DFT results

[PBEsol] Pt (Fm-3m), step along [010] on the (100) surface, unreconstructed, one layer high, from the vicinal (401) surface with terraces 7.8 Å wide: reduction in step energy per period due to relaxation = 282 meV, number of extra broken bonds per step period relative to the terraces (3.32 Å cutoff) = 2, unit cell length along the step edge = 3.92 Å, step height h = 1.96 Å
[PBEsol] NiSi2 (nickel disilicide), loosely packed step along the [11-2] direction on the (111) facet, fluorite structure, unreconstructed, terrace ending in a whole Si-Ni-Si layer, one layer high, from the vicinal (597) surface with terraces 13.3 Å wide, lowest-energy edge termination in PBEsol at midway chemical potentials, whose least coordinated atom is Si with 5 neighbours, stoichiometric: reduction in step energy per period due to relaxation = 436 meV, number of extra broken bonds per step period relative to the terraces (2.80 Å cutoff) = 4, unit cell length along the step edge = 6.60 Å, step height h = 3.11 Å
[PBEsol] Ti (P63/mmc), open step along [1-100] on the (0001) surface, unreconstructed, one layer high, from the vicinal (11-27) surface with terraces 5.1 Å wide, mean of two alternating steps: reduction in step energy per period due to relaxation = 46 meV, number of extra broken bonds per step period relative to the terraces (3.41 Å cutoff) = 4, unit cell length along the step edge = 5.02 Å, step height h = 2.30 Å